When hexagonal silicon nitride (Si3N4) [#176] (β-Si3N4-type structure, in compression along [2-1-10], other stresses relaxed) is calculated with DFT (r2SCAN) (remark: the structure may change to another form before the highest stress), the lateral strain normal to both the load axis and [0001] at 25.5% axial compression is 5.9 %.
When the reaction [C4H9S]* + MoCl5 → Cl* + [C4H9S]MoCl4 at a full inhibitor layer of butanethiol (bound by BuSH + OH* → C4H9S* + H2O; 5.7 per nm²) on wurtzite CoO(0001) with 5.7 bridging OH per nm² (a model of cobalt's native oxide) (1.40 nm² cell, gas at 10 Pa) is calculated with transition-state theory on r2SCAN+rVV10 (remark: not checked against measurements; a higher saddle may lie on the way; from a constrained structure, not a true saddle; in the adsorbed product the ligand only bridges to the surface; its electronic state is in doubt; other bonds change too; with estimated vibrations), the decadic logarithm of the reverse reaction rate constant, k in s⁻¹, at 400 °C is 10.7.
When the gas-phase reaction Mo(cyclo[CH2CHCHCHCHCHCH])(CO)2 + SiH3OH → MoH(cyclo[CH2CHCHCHCHCHCH])(OSiH3)(CO)2 (second reactant: a molecular model of a lone silanol, in its smallest model; surface modeled: silica) is calculated with transition-state theory with Eckart tunneling on PW6B95-D3(BJ)//ωB97X-D3(BJ) (remark: not checked against measurements), the decadic logarithm of the reaction rate constant in cm³ per molecule per second at 100 °C in the high-pressure limit is -16.2, the decadic logarithm of the reaction rate constant in cm³ per molecule per second at 200 °C in the high-pressure limit is -16.0, the decadic logarithm of the reaction rate constant in cm³ per molecule per second at 300 °C in the high-pressure limit is -15.8 and the decadic logarithm of the reaction rate constant in cm³ per molecule per second at 400 °C in the high-pressure limit is -15.7.
We ran scalar-relativistic ωB97M-V on an isolated system of one neutral hydrogen atom and one neutral strontium atom (lowest electronic state found, relative to the separate atoms) (remark: not checked against measurements) and found that its pair interaction energy at an interatomic distance of 0.25 Å is 502.2 eV, its pair interaction energy at an interatomic distance of 0.3 Å is 344.2 eV, its pair interaction energy at an interatomic distance of 0.35 Å is 249.1 eV, its pair interaction energy at an interatomic distance of 0.4 Å is 186.3 eV, its pair interaction energy at an interatomic distance of 0.45 Å is 141.8 eV and its pair interaction energy at an interatomic distance of 0.5 Å is 108.9 eV.
When the gas-phase ion-pair formation e⁻ + SiH3CH2SiH2Me → SiH3CHSiH2CH3⁺ (rearranged) + H⁻ + e⁻ (parent molecule: 1,3-disilabutane) is calculated with r2SCAN-D4//ωB97X-D3(BJ) (remark: not checked against measurements), the thermodynamic energy threshold E_thr at 0 K is 9.36 eV.
We ran TASK on r2SCAN geometries on In2O3 (Ia-3) at a substitutional Ge doping level of 1.9×10²¹/cm³ (6.25% of In positions) (periodic array of neutral dopants, site beside 6 O, at the undoped r2SCAN lattice, site symmetry -3, no spin-orbit coupling) (remark: not checked against measurements; another form is close in energy, and other methods may prefer it) and found that its doping-induced valence band edge shift (aligned at the host cores) is -0.042 eV, its retained spectral weight at the valence band maximum (VBM) is 89 %, its projection of the VBM state onto Ge is 0.2 %, its change in CBM energy due to doping, with the host atom cores as reference is -0.266 eV, its remaining spectral weight at the bottom of the conduction band is 96 % and its Ge character of the CBM is 4.6 %.
When N_O in low-density a-InGaZnO4 (5.24 g/cm³) (at an O site originally bonded to Zn at 2.02 Å, Zn at 2.04 Å, In at 2.22 Å, In at 2.23 Å) is calculated with HISS (remark: a learned potential made the glass; not checked against measurements, and a related check on crystals missed; a single hole may be bound too weakly; one site in one model; includes a lasting rearrangement of the glass), the effective electron–electron correlation energy U is 0.01 eV.
When gaseous OF2 (name: oxygen difluoride) is calculated with ωB97M-V//ωB97X-D3(BJ), the IP_ad is 12.95 eV.